Calculated properties

## clean (110) facet of W, tricarbonyl(cycloheptatriene)molybdenum adsorbed on a full inhibitor layer of butanethiol (bound by BuSH → C4H9S* + ½ H2; 6.1 per nm²), less one molecule per cell,, surface cell area 1.48 nm²
rev-vdW-DF2//r²SCAN+rVV10 results
remark: not checked against measurements; it binds more strongly between the inhibitors; the reference layer relaxed to a lower form
molecular adsorption energy (negative if bound): -0.62 eV